{"compound": "neutral Be atom interacting with a neutral Ge atom in vacuum", "system": "pair energy minus the sum of the isolated-atom energies, lowest state found", "method": "scalar-relativistic MP2", "remark": "not checked against measurements", "pair interaction energy at an interatomic distance of 0.35 Å [eV]": 736.8, "pair interaction energy at an interatomic distance of 0.4 Å [eV]": 537.6, "pair interaction energy at an interatomic distance of 0.45 Å [eV]": 399.2, "pair interaction energy at an interatomic distance of 0.5 Å [eV]": 297.7, "pair interaction energy at an interatomic distance of 0.6 Å [eV]": 168.1, "pair interaction energy at an interatomic distance of 0.7 Å [eV]": 99.28}
{"compound": "the reaction SiH3CH3* → CH3* + SiH3* on Si-terminated ZrSi2(021) (axes c < a < b)", "method": "rev-vdW-DF2", "remark": "not checked against measurements", "Δ_rE for separately adsorbed species [eV]": -1.28}
{"compound": "Ge-Cl cleavage by H2O(l) in Ge(OH)3-Cl", "system": "3 additional explicit water molecules, pure water, associative mechanism", "method": "PBE0-D3(BJ)/SMD//B3LYP-D4", "remark": "this method missed its lab check; the change with temperature is unreliable", "per-bond log10 TST rate (rate in s⁻¹) in water alone at T = 80 °C": 7.6, "per-bond log10 TST rate (rate in s⁻¹) in water alone at T = 160 °C": 6.8}
{"compound": "the gas-phase ion-pair formation e⁻ + Al(SiH3)Cl2 → AlCl2⁻ + SiH3⁺ + e⁻", "method": "CCSD(T)//ωB97X-D3(BJ)", "remark": "not checked against measurements", "thermochemical threshold E_th(0 K) [eV]": 8.78}
{"compound": "reaction In(NCO)(g) + e⁻ → In(g) + NCO⁺(g) + 2e⁻", "method": "ωB97M-V//ωB97X-D3(BJ)", "remark": "not checked against measurements", "thermochemical threshold E_th(0 K) [eV]": 15.80}
{"compound": "Ge (Fd-3m) substitutionally doped with 1.4×10²¹ cm⁻³ Pb (3.12 at.%)", "system": "periodic neutral impurities, r2SCAN lattice of the undoped host, spin-orbit coupling neglected, conduction band minimum taken at the L point", "method": "HSE06 on r2SCAN geometries", "remark": "not checked against measurements", "ΔE_VBM (doped minus undoped, host cores aligned) [eV]": 0.080, "remaining spectral weight at the top of the valence band [%]": 96, "Pb share of the VB edge [%]": 5.0, "doping-induced conduction band edge shift (aligned at the host cores) [eV]": 0.006, "Bloch spectral weight of the CB edge [%]": 96, "atom-projected weight of Pb at the conduction band edge E_C [%]": 3.1}
{"compound": "O adatom on freestanding monolayer 1T-SnSe2", "method": "r2SCAN+rVV10", "remark": "the same atoms are lower as another defect; not checked against measurements", "neutral defect formation energy referenced to O2 gas [eV]": -0.72}
{"compound": "the aqueous conversion of [Co(C2H5O7P2)(H2O)4]⁻ (octahedral, quartet, ligand bound by 2 phosphoryl O, protonated at alcohol O and phosphoryl O) to [Co(C2H5O7P2)(H2O)3]⁻ (octahedral, quartet, ligand bound by 3 phosphoryl O, protonated at alcohol O and phosphoryl O)", "system": "balanced by liquid water; ligand, in any protonation state: 1-hydroxyethane-1,1-diphosphonate", "method": "PBE0-D3(BJ)/SMD//B3LYP-D4 with no outer waters", "remark": "not checked against measurements", "standard Gibbs energy difference (products − reactants) at 25 °C [kJ mol⁻¹]": 7.8}
{"compound": "zincite (ZnO)", "system": "Cr-on-Zn substitution, charge +2, spin 1, about C3v symmetry, nucleus: Zn with 4 O at 1.94 to 2.11 Å, 3.27 Å from the atom with the most spin, mean of 9 alike", "method": "PBEsol on HSE06 geometries", "remark": "the isotropic part lacks core polarization", "⁶⁷Zn isotropic hyperfine interaction A_iso [MHz]": 4.30, "⁶⁷Zn anisotropic hyperfine constant b (A∥ = a + 2b) [MHz]": 0.27}
{"compound": "amorphous SiOCN with 11 at.% H (Si40O40N18C10H14 model)", "system": "one Ne atom, at the migration bottleneck of one glass model, inside a ring with 7 Si, 2 N and 5 O members, centred 1.73 Å from the nearest atom before gas insertion, tightest contact 2.31 Å from guest Ne to host O", "method": "transition-state theory on r2SCAN+rVV10", "remark": "not checked against measurements; the glass is a bond-switching model; uncertain by an order of magnitude or more; a real film may be far more permeable", "log10(P in mol/m/s/Pa) for the given cell, dilute-gas regime, 25 °C": -31.3, "log10(P in mol/m/s/Pa) for the given cell, dilute-gas regime, 200 °C": -24.9, "log10(P in mol/m/s/Pa) for the given cell, dilute-gas regime, 400 °C": -21.7}
{"compound": "Si0.5Ge0.5(100)-(2×1), with one H on each dimer atom", "system": "C atom (in C5H9O2; bonded to 2 C and O) of reacted acetylacetone (enol) (turned into C5H9O2 (with H from the slab, on Si)), coverage 0.82 per nm²", "method": "HSE06 ΔSCF on r2SCAN+rVV10 geometries", "remark": "one random arrangement of the alloy; other products may be lower", "C 1s XPS peak position on a binding-energy scale zeroed at the adsorbate-free surface's vacuum level and calibrated with one measured line [eV]": 290.72}
{"compound": "ordered Hf0.5Zr0.5O2", "space_group": "Pc", "system": "Ti-on-Hf substitution next to a H interstitial defect, polar orthorhombic phase, Hf and Zr in alternate (001) planes, charge +1, C1 symmetry, atom: the defect's H, with 1 O, 1 Ti and 1 Zr as neighbours", "method": "DFT-r2SCAN", "d(H···O) to the closest acceptor that O–H points towards [Å]": 2.1, "O···O distance to the nearest acceptor that the O–H bond points toward [Å]": 2.8, "θ(O-H...O) to the closest acceptor in front of the O-H bond [degrees]": 128}
{"compound": "conversion of the ring species cyclo[C(CH2CH3)CH2CH2CH2CH2CH2]* to cyclo[C(CH2CH3)CH2CH2CH2CH2CH]* with release of H* onto Ru(10-11)", "method": "RPBE//rev-vdW-DF2", "forward activation barrier from the adsorbed reactant [eV]": 0.24}
{"compound": "Ca2N", "space_group": "R-3m", "system": "at the r2SCAN equilibrium geometry", "method": "DFT-r2SCAN", "remark": "without dispersion, so weakly bound layers or chains may lie too far apart", "average Fermi velocity [×10⁵ m/s]": 5.28}
{"compound": "gas-phase reaction NbI3 → NbI2 + I", "method": "ωB97M-V//PBE0-D3(BJ)", "remark": "not checked against measurements", "molar reaction enthalpy at 298 K [kJ mol⁻¹]": 269.2}
{"compound": "gas-phase reaction CF2CCHC(CF2)OH → CF2CCCCF2 + H2O", "method": "CCSD(T)//PBE0-D3(BJ)", "remark": "the same calculation in ωB97M-V missed its lab check on main-group barriers", "one-step enthalpy of activation, 298 K [kJ mol⁻¹]": 342.8}
{"compound": "fcc polycrystalline Au interconnect with a 0.5 nm dielectric liner", "system": "aspect ratio of 2, T = 295 K, totally diffuse walls, grain length matching line width", "method": "PBEsol+SOC + a Boltzmann-Landauer line model", "remark": "not checked against measurements; some of the line model's inputs missed their lab checks; the grain boundaries' resistance may not be converged; the grain boundaries' resistance may depend on the cell", "per-length wire resistance in a 8 nm wide trench [Ω/μm]": 1400, "per-length wire resistance in a 10 nm wide trench [Ω/μm]": 712, "per-length wire resistance in a 15 nm wide trench [Ω/μm]": 219, "per-length wire resistance in a 20 nm wide trench [Ω/μm]": 98.7, "per-length wire resistance in a 50 nm wide trench [Ω/μm]": 9.29}
{"compound": "adsorbate-free Si(100) with buckled Si-Si dimers in a p(2×2) arrangement", "system": "C atom (in C3H8N; bonded to 2 H, N and C) of the adsorbed product of the step Hf(NEtMe)4 → Hf(NEtMe)3* + NEtMe*, surface coverage 0.85 nm⁻²", "method": "r2SCAN on r2SCAN+rVV10 geometries", "remark": "the product may have lower forms", "ground-state q_Bader(C) [e]": 0.38, "final-state Bader charge of C, including the core-hole charge [e]": -0.75, "increase in the adsorbate's Bader electron population with the core hole (an overestimate of the charge transfer)": 0.14}
{"compound": "the aqueous equilibrium [Pt(OH)5(H2O)]⁻ ⇌ [Pt(OH)6]²⁻ + H⁺", "method": "ωB97M-V/C-PCM//B3LYP-D4 with no outer waters and a literature proton hydration energy", "remark": "the same calculation in ωB97M-V/SMD missed its lab check", "negative base-10 logarithm of the acid dissociation constant at 25 °C": 10.5}
{"compound": "5-layer stack of BN in Ab Bc Ca Bc Ab stacking", "system": "stacking order: bottom → top, anions: uppercase", "method": "HSE06 on r2SCAN+rVV10 geometries", "remark": "not checked against measurements", "calculated bandgap energy [eV]": 5.49}
{"compound": "Si:B (Fd-3m, [B] = 3.9×10²⁰ cm⁻³, 0.781% of Si sites)", "system": "neutral dopants in a periodic supercell, undoped r2SCAN lattice parameters, without SOC", "method": "LAK on r2SCAN geometries", "remark": "not checked against measurements", "free holes per dopant": 1}
{"compound": "RuCpEt(CO)2 adsorbed on α-cristobalite SiO2(101) with 4.9 single silanols per nm²", "system": "adsorbed as the whole molecule, 0.61 per square nanometre", "method": "r2SCAN+rVV10", "remark": "this method missed its lab check", "E_ads (negative for stable adsorption) [eV]": -0.78}
{"compound": "amorphous phase of In-Ga-Zn-O with 1:1:2 cation stoichiometry", "system": "Ga atom (bonded to 4 O; 3.67 Å from the defect) at interstitial H (charge -1; as a hydroxyl; nearest metals Zn at 2.5 Å, Zn at 2.5 Å, Zn at 2.6 Å, Ga at 2.7 Å and In at 2.8 Å)", "method": "DFT-r2SCAN", "remark": "not checked against measurements; a learned potential made the glass; metals trap two of the electrons, and in HSE06 such forms are almost never as stable as charge +1; includes a lasting rearrangement of the glass; without the cell's charged background, about 0.2 eV higher per unit of positive charge; with the core hole its sign may differ", "initial-state Ga 1s core-level shift (CLS) from the mean Ga binding energy in the defect-free film [eV]": -0.07, "initial-state Ga 1s core-level binding energy shift relative to the same atom in the defect-free structure [eV]": -0.02}
{"compound": "B2 AlRu", "space_group": "Pm-3m", "system": "Au-on-Al substitution", "method": "DFT-PBEsol", "remark": "not checked against measurements", "principal value of the isotropic elastic dipole tensor, P (positive = expansive) [eV]": 6.4}